DFT results

Within LAK ΔSCF on r2SCAN geometries, an O atom (neighbours Ga at 1.83 Å (which has 4 O), Ga at 1.88 Å (4 O), Ga at 2.02 Å (4 O); H at 2.23 Å; 2.1 Å from the defect) at an O vacancy holding one H (charge +1; as H on metal; the missing O was bonded to 3 Ga; nearest metals Ga at 1.7 Å, Ga at 1.9 Å, Ga at 2.3 Å, Ga at 3.0 Å and Ga at 3.7 Å) in amorphous Ga2O3 (remark: not checked against measurements; a learned potential made the glass; without the cell's charged background, about 0.2 eV higher per unit of positive charge) is found to have a ΔE<sub>B</sub>(O 1s) with respect to the pristine-film O average of 0.17 eV.

Within LAK ΔSCF on r2SCAN geometries, an O atom (neighbours Zn at 1.92 Å (which has 4 O), In at 2.10 Å (5 O), In at 2.25 Å (7 O)) in amorphous In-Zn oxide (In:Zn = 1:1) (defect-free, quenched sample 7) (remark: not checked against measurements; a learned potential made the glass) is found to have a ΔE<sub>B</sub>(O 1s) with respect to the pristine-film O average of -0.28 eV.

Within r2SCAN ΔSCF on HSE06 geometries, an O atom (bonded to 1 H at 0.97 Å and 2 In at 2.11 to 2.20 Å; bonded to the added H; 3.0 Å into the amorphous In2O3 from the interface) at an In vacancy with added 3 H (charge 0; 3.4 Å into the amorphous In2O3 from the interface) in a stack of amorphous HfO<sub>2</sub> film on amorphous In<sub>2</sub>O<sub>3</sub> (remark: atoms' shifts narrowly missed their lab check; one small model of the interface; includes a wider rearrangement of the stack) is found to have an O 1s BE shift vs. the same atom without the defect of 1.96 eV.

An O atom (of a hydroxyl; neighbours Zn at 2.03 Å (which has 5 O), Zn at 2.05 Å (4 O), In at 2.26 Å (6 O); H at 0.969 Å; 0.97 Å from the defect) at interstitial H (charge +1; as a hydroxyl; nearest metals Zn at 2.4 Å, Zn at 2.4 Å, Zn at 2.5 Å, Zn at 2.6 Å and In at 2.8 Å) in amorphous In-Zn mixed oxide with a molar In-to-Zn ratio of 1:2 was studied in r2SCAN ΔSCF (remark: a learned potential made the glass; without the cell's charged background, about 0.2 eV higher per unit of positive charge), where its ΔE<sub>B</sub>(O 1s) with respect to the pristine-film O average equals 1.96 eV.

Within LAK ΔSCF on r2SCAN geometries, an O atom (neighbours Ga at 1.89 Å (which has 4 O), Ga at 1.95 Å (5 O), Zn at 2.08 Å (4 O), Ga at 2.09 Å (4 O); 3.67 Å from the defect) at an O vacancy holding two H (charge 0; as two H on metals; the missing O was bonded to 2 Ga and 2 Zn; nearest metals Zn at 1.7 Å, Ga at 2.0 Å, Ga at 2.2 Å, Zn at 2.4 Å and Zn at 3.5 Å) in amorphous Ga-Zn oxide (Ga:Zn = 2:1) (remark: not checked against measurements; a learned potential made the glass) is found to have a ΔE<sub>B</sub>(O 1s) with respect to the pristine-film O average of 0.26 eV.

Within HSE06 ΔSCF, an O atom (bonded to 1 H at 1.00 Å, 1 Ga at 2.02 Å and 2 In at 2.18 to 2.44 Å; bonded to the added H; 3.0 Å into the amorphous In3GaZn2O8 from the interface) at an O vacancy with added 2 H (charge +4; 2.1 Å into the amorphous In3GaZn2O8 from the interface) in a stack of amorphous HfO2 on amorphous In3GaZn2O8 (remark: atoms' shifts narrowly missed their lab check; one small model of the interface; includes a wider rearrangement of the stack; the passivant doesn't stay bonded at the defect) is found to have an O 1s BE shift vs. the same atom without the defect of 2.72 eV.

An O atom (bonded to N, and to Hf of the surface) of intact adsorbed Co(CO)3(NO) on hydroxylated (-111) surface of monoclinic HfO<sub>2</sub> with 2.3 terminal and 2.3 bridging OH groups per nm² (adsorbed at an areal density of 0.76/nm²) was studied in HSE06 ΔSCF on r2SCAN+rVV10 geometries (remark: not checked against measurements; a bond of the surface opens), where its O 1s binding energy minus that of O bonded to N in gaseous Co(CO)<sub>3</sub>(NO) equals -2.34 eV.

An O atom (bonded to 1 S at 1.61 Å and 2 Ga at 1.96 to 2.05 Å; bonded to the added S; 2.5 Å into the amorphous InGaZnO4 from the interface) at an O vacancy with added S (charge +6; 2.3 Å into the amorphous InGaZnO4 from the interface) in a stack of amorphous Al2O3 on amorphous InGaZnO4 was studied in PBEsol ΔSCF on HSE06 geometries (remark: atoms' shifts narrowly missed their lab check; one small model of the interface; includes a wider rearrangement of the stack; an unsure alignment; atoms move off their sites; the passivant doesn't stay bonded at the defect), where its ΔBE(O 1s) vs. the interior mean of defect-free amorphous InGaZnO<sub>4</sub> equals 3.22 eV, its initial-state component of the O 1s binding-energy shift, referenced to the average peak position inside the pristine a-InGaZnO<sub>4</sub> equals 2.79 eV and its ΔBE(O 1s), final-state component, w.r.t. avg. BE inside defect-free a-InGaZnO<sub>4</sub> equals 0.43 eV.

Within PBEsol ΔSCF on HSE06 geometries, an added O atom (bonded to 3 Al at 1.76 to 1.86 Å; 3.4 Å into the amorphous Al2O3 from the interface) at interstitial O (charge -2; 3.4 Å into the amorphous Al2O3 from the interface) in a stack of o-Hf<sub>0.5</sub>Zr<sub>0.5</sub>O<sub>2</sub>(100)/a-Al<sub>2</sub>O<sub>3</sub> heterostructure (remark: atoms' shifts narrowly missed their lab check; one small model of the interface; the alloy is an ordered stand-in; includes a wider rearrangement of the stack; a lower structure may be missing; includes this model's interface dipole) is found to have a ΔBE O 1s vs. the mean reference line in pristine orthorhombic Hf<sub>0.5</sub>Zr<sub>0.5</sub>O<sub>2</sub> of -0.33 eV, a ΔE<sub>IS</sub>(O 1s) relative to the mean line in defect-free o-Hf<sub>0.5</sub>Zr<sub>0.5</sub>O<sub>2</sub> of -1.30 eV and a final-state (screening) component of the O 1s binding-energy shift with respect to the mean peak position inside the orthorhombic Hf<sub>0.5</sub>Zr<sub>0.5</sub>O<sub>2</sub> without the defect of 0.97 eV.

Within PBEsol ΔSCF on r2SCAN geometries, zirconium on the lanthanum site next to aluminum on the lanthanum site in A-type lanthanum(III) oxide (charge +1, atom: O with 1 Al at 1.80 Å, 1 Zr at 2.14 Å and 2 La at 2.47 Å, 1.8 Å from the defect) (remark: such values missed their lab check) is found to have an O 1s core-level shift relative to the same site in the perfect crystal of 0.80 eV and an O 1s core-level shift with respect to the site-averaged pristine bulk value of 0.93 eV.

An O atom (bonded to 1 Si at 1.60 Å and 1 Ga at 1.82 Å with an angle of 126°; 2.5 Å from the defect's centre; 0.9 Å into the amorphous SiO2 from the interface at the Ga face (0001) of GaN) at a Ga dangling bond (backed by three N) with added OH (charge 0; 0.4 Å into the amorphous SiO2 from the interface at the Ga face (0001) of GaN) in a stack of SiO2 on the polar faces of GaN was studied in r2SCAN ΔSCF on HSE06 geometries (remark: atoms' shifts narrowly missed their lab check; one small model of the interface), where its ΔBE(O 1s) vs. the interior mean of defect-free amorphous SiO<sub>2</sub> equals -1.28 eV.

Within PBEsol ΔSCF on HSE06 geometries, an O atom (bonded to 2 Si at 1.65 to 1.68 Å with an angle of 137°; 2.9 Å from the defect's centre; 0.5 Å into the Si from the interface) at a Si vacancy (charge 0; 2.1 Å into the Si from the interface) in a stack of (001)Si/SiO<sub>2</sub> structure at 1.5% equibiaxial compressive strain (remark: atoms' shifts narrowly missed their lab check; one small model of the interface; includes this model's interface dipole) is found to have a ΔBE(O 1s) vs. the interior mean of defect-free amorphous SiO<sub>2</sub> of -1.66 eV, an initial-state component of the O 1s binding-energy shift, referenced to the average peak position inside the pristine a-SiO<sub>2</sub> of -0.04 eV and a ΔBE(O 1s), final-state component, w.r.t. avg. BE inside defect-free a-SiO<sub>2</sub> of -1.62 eV.

An O atom (neighbours Ga at 1.84 Å (which has 4 O), In at 2.12 Å (5 O), In at 2.21 Å (6 O); 2.47 Å from the defect) at an O vacancy (charge 0; the missing O was bonded to 2 In and 2 Ga; nearest metals Ga at 1.7 Å, Ga at 1.8 Å, In at 2.0 Å, In at 2.4 Å and In at 3.5 Å) in amorphous oxide with a metal composition of In:Ga:Zn = 3:2:1 was studied in LAK ΔSCF on r2SCAN geometries (remark: not checked against measurements; a learned potential made the glass; includes a lasting rearrangement of the glass), where its ΔE<sub>B</sub>(O 1s) with respect to the pristine-film O average equals 0.46 eV.

Within r2SCAN ΔSCF, an O atom (neighbours In at 2.05 Å (which has 7 O), In at 2.09 Å (5 O), Ga at 2.11 Å (5 O), In at 2.14 Å (5 O); 2.52 Å from the defect) at interstitial H (charge -1; as H on metal; nearest metals Ga at 1.6 Å, In at 2.1 Å, In at 2.6 Å, In at 3.2 Å and In at 3.5 Å) in amorphous In-Ga mixed oxide with a molar In-to-Ga ratio of 2:1 (remark: not checked against measurements; a learned potential made the glass; usually not the lowest form at this charge; without the cell's charged background, about 0.2 eV higher per unit of positive charge) is found to have a ΔE<sub>B</sub>(O 1s) with respect to the pristine-film O average of -0.11 eV.

Within HSE06 ΔSCF on r2SCAN geometries, an O atom (neighbours Ga at 1.84 Å (which has 5 O), Ga at 1.88 Å (4 O), Ga at 2.05 Å (4 O); 2.45 Å from the defect) at an O vacancy with one H 2.2 Å away (charge -1; as H on metal; the missing O was bonded to 3 Ga; the metals nearest to the vacant site are Ga at 1.5 Å, Ga at 1.6 Å, Ga at 2.2 Å, In at 3.2 Å and Ga at 3.4 Å) in amorphous In-Ga mixed oxide with a molar In-to-Ga ratio of 1:5 (remark: not checked against measurements; a learned potential made the glass; metals trap two of the electrons, and in HSE06 such forms are almost never as stable as charge +1; without the cell's charged background, about 0.2 eV higher per unit of positive charge) is found to have a ΔE<sub>B</sub>(O 1s) with respect to the pristine-film O average of -0.15 eV.

Within LAK ΔSCF on r2SCAN geometries, an O atom (neighbours Ga at 1.88 Å (which has 4 O), Ga at 1.95 Å (5 O), Ga at 1.96 Å (4 O); 3.83 Å from the defect) at an O vacancy holding one H (charge +1; as H on metal; the missing O was bonded to 2 Ga and 1 Zn; nearest metals Ga at 1.7 Å, Ga at 2.2 Å, Zn at 2.7 Å, Ga at 2.9 Å and Ga at 3.5 Å) in amorphous oxide with a metal composition of In:Ga:Zn = 1:4:1 (remark: not checked against measurements; a learned potential made the glass; without the cell's charged background, about 0.2 eV higher per unit of positive charge) is found to have a ΔE<sub>B</sub>(O 1s) with respect to the pristine-film O average of 0.80 eV.